Simulation summary

According to DFT (PBEsol), the (100) surface of Ir2Co4Pt in Imm2 (3.9 Å film) has a ⟨dNN⟩ of 2.411 Å, a film thickness t from the outermost nuclear positions of 2.655 Å and a shortest interatomic distance of 2.275 Å.
At the r2SCAN meta-GGA level, the (10-10) surface of Ca4RhAg3 in R-3m (4.4 Å film) shows a ⟨dNN⟩ of 2.834 Å, a film thickness t from the outermost nuclear positions of 4.233 Å and a shortest interatomic distance of 2.692 Å.
According to r2SCAN meta-GGA, the (010) surface of NiCu5Al6 in Cmmm (6.2 Å film) has a ⟨dNN⟩ of 2.539 Å, a film thickness t from the outermost nuclear positions of 4.260 Å and a shortest interatomic distance of 2.526 Å.
At the r2SCAN+rVV10 level, a two-dimensional structure of MoSn4S10 in C2/m (number of layers: 1) shows a ⟨dNN⟩ of 2.517 Å, a vertical height h between the lowest and highest atoms of 2.936 Å, a unit-cell edge length a of 6.311 Å and a b-axis length of 18.26 Å.
At the r2SCAN+D3(BJ) level, a sheet of Zr2PS2 in R-3m (2 layers) shows a ⟨dNN⟩ of 2.578 Å, a vertical height h between the lowest and highest atoms of 14.93 Å and an avg. interlayer spacing of 8.921 Å.
According to r2SCAN meta-GGA, a (110) slab of Mg2AuSn in P4/mmm (9.2 Å slab) has a ⟨dNN⟩ of 2.845 Å, a film thickness t from the outermost nuclear positions of 6.816 Å and a shortest interatomic distance of 2.726 Å.
According to DFT (PBEsol), a (001)-oriented slab of CrAl12 (ca. 8 Å thick, outermost aluminum exchanged for zinc) has a ⟨dNN⟩ of 2.598 Å, a vertical height h between the lowest and highest atoms of 6.068 Å and a shortest interatomic distance between a substituted site and the remainder of the film of 2.588 Å.
According to r2SCAN+D3(BJ), a sheet of Hf3Ti2Se8Te2 in Cm (1 layer) has a ⟨dNN⟩ of 2.625 Å, a vertical height h between the lowest and highest atoms of 3.439 Å, a unit-cell edge length a of 3.711 Å and a b-axis length of 32.22 Å.
At the r2SCAN meta-GGA level, the (100) surface of Zr3Se2 in I4/mmm (7.3 Å film) shows a ⟨dNN⟩ of 2.717 Å, a film thickness t from the outermost nuclear positions of 5.995 Å and a shortest interatomic distance of 2.647 Å.
At the r2SCAN+rVV10 level, a two-dimensional structure of NbW2S4Te2 in Cm (number of layers: 1) shows a ⟨dNN⟩ of 2.487 Å, a vertical height h between the lowest and highest atoms of 3.660 Å, a unit-cell edge length a of 3.361 Å and a b-axis length of 17.37 Å.
At the DFT (PBEsol) level, a (100) slab of GdCuO3 in Pnma (9.4 Å slab) shows a ⟨dNN⟩ of 1.924 Å, a film thickness t from the outermost nuclear positions of 7.952 Å and a shortest interatomic distance of 1.814 Å.
At the HSE06 hybrid DFT level, a (100) slab of Al5P2Sb3 in Imm2 (4.2 Å slab) shows a ⟨dNN⟩ of 2.424 Å, a film thickness t from the outermost nuclear positions of 3.110 Å and a shortest interatomic distance of 2.288 Å.
According to r2SCAN meta-GGA, a (100) slab of NiAg2Cu4 in I4mm (6.9 Å slab) has a ⟨dNN⟩ of 2.484 Å, a film thickness t from the outermost nuclear positions of 6.056 Å and a shortest interatomic distance of 2.382 Å.
According to r2SCAN meta-GGA, a (110) slab of Mo3Cr4 in I4/mmm (8.4 Å slab) has a ⟨dNN⟩ of 2.429 Å, a film thickness t from the outermost nuclear positions of 6.453 Å and a shortest interatomic distance of 2.342 Å.
According to DFT (PBEsol), a (11-20) slab of FeCoPtNi in R3m (5.2 Å slab) has a ⟨dNN⟩ of 2.377 Å, a film thickness t from the outermost nuclear positions of 4.071 Å and a shortest interatomic distance of 2.278 Å.
At the r2SCAN meta-GGA level, a (100) slab of CaHfIr in P4/nmm (6.7 Å slab) shows a ⟨dNN⟩ of 2.759 Å, a film thickness t from the outermost nuclear positions of 4.476 Å and a shortest interatomic distance of 2.490 Å.